Calculated properties

| crystal | space group | case | functional | remark | result |
|---|---|---|---|---|---|
| trigonal VScS2Se2 | P3m1 | - | LDA | - | density of states within about 0.4 eV of the Fermi level 0.512 states/eV per atom; spin polarisation near the Fermi level -9.02 %; largest spin moment on one atom 1.005 μB |
| Mg3Au | P63/mmc | Hg substituting for Au, 1 in 8 | PBE | - | density of states within about 0.4 eV of the Fermi level 0.295 states/eV per atom |
| trigonal AlIr | P3m1 | -3% biaxial strain in the (0001) plane | r2SCAN | - | density of states within about 0.4 eV of the Fermi level 0.500 states/eV per atom |
| hexagonal VNb2Ta3N6 | P-6 | - | PBE | - | density of states within about 0.4 eV of the Fermi level 0.168 states/eV per atom; energy of mixing from TaNbN2 and TaVN2 in the P-6 structure 9.471 meV/atom |
| TaWSSe3 | P3m1 | neutral Se-on-S antisite, 24-atom cell | PBE+D3(BJ) | - | density of states within about 0.4 eV of the Fermi level 0.360 states/eV per atom |
| IrPtGeSi | Pm | Al substituting for Si (next to 2 Ge, 2 Ir and 4 Pt), 12.5% Al | PBE | - | density of states within about 0.4 eV of the Fermi level 0.212 states/eV per atom |
| dhcp Al | - | neutral native Al interstitial, 48-atom supercell | LDA | doubtful | density of states within about 0.4 eV of the Fermi level 0.438 states/eV per atom |
| monoclinic W4Ge3Si5 | Cm | Mo on the W site (site 2 of 4), substitution level 1/12 | PBE | - | density of states within about 0.4 eV of the Fermi level 0.176 states/eV per atom |
| hexagonal NbTa5N6 | P-62m | - | PBEsol | - | density of states within about 0.4 eV of the Fermi level 0.109 states/eV per atom |
| cubic Ti2C | - | - | RPBE | - | density of states within about 0.4 eV of the Fermi level 0.562 states/eV per atom |
| monoclinic TiZr2N3 | P2/m | neutral Ti vacancy, 24-atom supercell | r2SCAN | - | density of states within about 0.4 eV of the Fermi level 0.309 states/eV per atom |
| monoclinic NbTiHfN3 | C2 | As on the N site (site 2 of 3), substitution level 1/15 | PBEsol | - | density of states within about 0.4 eV of the Fermi level 0.384 states/eV per atom |
| Co2NiCu3 | P-3m1 | Pd substituting for Co, 25% Pd | LDA | - | density of states within about 0.4 eV of the Fermi level 0.869 states/eV per atom; spin polarisation near the Fermi level -53.58 %; net spin moment of the cell 6.133 μB; largest spin moment on one atom 1.659 μB |
| tetragonal Ga3Zr | I4/mmm | - | PBEsol | - | density of states within about 0.4 eV of the Fermi level 0.292 states/eV per atom |
| tetragonal Al2NiRu | P4/mmm | Pd on the Ru site, with 25% palladium | LDA | - | density of states within about 0.4 eV of the Fermi level 0.335 states/eV per atom |
| Ca3Hf3Al2C2 | P-4m2 | W substituting for Hf (12-fold site), 16.7% W | PBE | - | density of states within about 0.4 eV of the Fermi level 0.461 states/eV per atom |
| hexagonal NbTaC2 | P-6m2 | +1.5% biaxial strain in the (0001) plane | WC | - | density of states within about 0.4 eV of the Fermi level 0.773 states/eV per atom |
| orthorhombic PtPdGeSi | Pmn21 | - | vdW-DF-cx | - | density of states within about 0.4 eV of the Fermi level 0.253 states/eV per atom |
| Ca2InN | P21/m | O substituting for N, 1 in 8 | PBE | - | density of states within about 0.4 eV of the Fermi level 0.242 states/eV per atom |
| Nb6AlGa | Pm-3 | neutral Al-on-Ga antisite, 32-atom cell | r2SCAN+rVV10+SOC | - | density of states within about 0.4 eV of the Fermi level 1.178 states/eV per atom |
| orthorhombic MoGe2 | Pnma | Sb on the Ge site (10-fold site), with 12.5% antimony | PBE | - | density of states within about 0.4 eV of the Fermi level 0.223 states/eV per atom |
| cubic MgLi7 | Im-3m | - | PBEsol | - | density of states within about 0.4 eV of the Fermi level 0.460 states/eV per atom; highest zone-centre vibration of the computed cell 332.3 cm⁻¹ |
| ZrTiC2 | R-3m | P substituting for C, 7.14% P | WC | - | density of states within about 0.4 eV of the Fermi level 0.190 states/eV per atom |
| rhombohedral Cu2SeBr | R3m | - | r2SCAN+rVV10 | - | density of states within about 0.4 eV of the Fermi level 0.535 states/eV per atom |